Computed values

Within r²SCAN, trigonal HfNb3C2P2 [P3m1, no. 156] is found to have a mean atomic volume of 14.0 Å³/atom.

Within optB86b-vdW, hexagonal HfV2B6 [P6/mmm, no. 191] is found to have an average DOS within approximately ±0.2 eV of the Fermi level of 0.397 states/eV per atom.

Within r2SCAN+rVV10, monoclinic ZnAu2F8 [C2/m, no. 12] is found to have a crystallographic density D_x of 6.873 g/cm³, a mean nearest-neighbour distance of 1.937 Å, a unit cell dimension a of 8.924 Å, a unit-cell edge length b of 6.418 Å, a cell parameter along the c axis of 5.262 Å and a β (conventional cell) of 101.5 degrees.

Within GGA-PBEsol, monoclinic ordered CuAlSe0.5S1.5 [C2, no. 5] is found to have a direction-averaged optical dielectric constant of 7.248 and a n_avg (long-wavelength limit, mean over directions) of 2.692.

MgLaPt [P4/nmm] was studied in GGA-PBEsol, where its mean atomic volume equals 22.9 Å³/atom.

trigonal Zr5MoN6 [P-3m1, no. 164] was studied in PET-OMAD-S (machine-learned potential) (remark: without LO-TO splitting), where its maximum zone-center phonon frequency (no LO-TO splitting) equals 552 1/cm.

orthorhombic ordered Sc0.625Ga0.375N [Immm, no. 71] was studied in HSE, where its crystallographic density D_x equals 5.312 g/cm³, its mean nearest-neighbour distance equals 2.145 Å, its unit cell dimension a equals 4.420 Å, its unit-cell edge length b equals 4.443 Å, its cell parameter along the c axis equals 17.38 Å and its average distance from the Ga site to its 6 nearest neighbors equals 2.188 Å.

tetragonal MgLa4Al [P4/mmm, no. 123] was studied in GGA-PBEsol, where its mean atomic volume equals 29.9 Å³/atom.

tetragonal LaPtGe2Si [I4mm, no. 107] was studied in AM05, where its average DOS within approximately ±0.2 eV of the Fermi level equals 0.270 states/eV per atom.

Within r²SCAN, trigonal Mg3Ga3Si2TaO14 [P321, no. 150] is found to have a lowest q = 0 optical phonon frequency ν_opt (minus sign if imaginary) of -153.8 1/cm, a direction-averaged optical dielectric constant of 3.317, a n_avg (long-wavelength limit, mean over directions) of 1.821 and a Δn (n_e − n_o) of 0.078.

rhombohedral RbMoF6 [R-3, no. 148] was studied in PET-OMat-S (machine-learned potential), where its bulk modulus B equals 14 GPa.

Within LAK, hexagonal La2PdCuGe2 [P-6m2, no. 187] (lattice parameters set to La2NiCuGe2 values) is found to have an average DOS within approximately ±0.2 eV of the Fermi level of 0.338 states/eV per atom.